non-crystalline Al2O3 with 7.2 surface OH groups per square nanometer, reaction C5H7O2* + H2 → Hacac + H* at a full inhibitor layer of acetylacetone (enol) (bound by Hacac + OH* → C5H7O2* + H2O; 3.6 per nm²), 1.11 nm² of surface per supercell | rev-vdW-DF2//r2SCAN+rVV10 (remark: r2SCAN+rVV10 missed its lab check on layers' densities and losses; one patch of a glass that a learned potential made; the slab has a lower form) | surface reaction barrier starting from the adsorbed state 1.75 eV | apparent activation energy relative to the separated reactants 1.61 eV | reaction energy to the adsorbed products, relative to the separated reactants 1.57 eV | reaction energy from the separated reactants to the separated products 1.85 eV | product desorption energy 0.28 eV
non-crystalline SiO2 with 4.1 surface OH groups per square nanometer, reaction O-H* + Si(OH)(OtBu)3 → O-Si(OtBu)3* + H2O (Si(OH)(OtBu)3 = tris(tert-butoxy)(hydroxy)silane), 1.45 nm² of surface per supercell | ωB97M-V//r2SCAN+rVV10 (remark: r2SCAN+rVV10 missed its lab check on barriers; one patch of a glass that a learned potential made; the slab has a lower form) | surface reaction barrier starting from the adsorbed state 1.69 eV | apparent activation energy relative to the separated reactants 0.13 eV
Si(100)-(2×1), with one Cl on each dimer atom, etch step Cl2(g) → Cl (on a further Si) + Cl (on a further Si), with the surface's Si-Si parted (the first reaction of Cl2 near the C-Si back bond of (*Si)2CCl2; once the site has reacted with 1 Cl2; C in place of the reacting Si atom), 1.18 nm² cell | RPBE//r2SCAN+rVV10 (remark: r2SCAN+rVV10 missed its lab check on barriers; another bond may react more easily; includes the strain of a crowded layer) | E_act (adsorbed reactants → TS) 1.18 eV | ETS (relative to separated reactants) 1.30 eV | Ea,rev 1.28 eV | effective activation energy Ea,eff (greatest rise from any state to any later state) 1.30 eV
β-Si3N4(0001) with 6.0 NH2 and 6.0 NH per nm², etch step (*N)2(*NH)SiF + H2O(g) → (*N)(*NH)SiF(OH) + *NH (H2O breaking the Si-N back bond (to *N)), 1.50 nm² cell | r2SCAN+rVV10 (remark: this method missed its lab check on barriers; a lower path may exist) | E(TS) − E(adsorbed state) 2.51 eV | ETS relative to the separated reactants 2.07 eV | reverse reaction barrier 1.78 eV